First-principles data

DFT (r2SCAN) predicts that Tl2Fe2USe4 (C2/m) has a calculated band gap of 0.00 eV.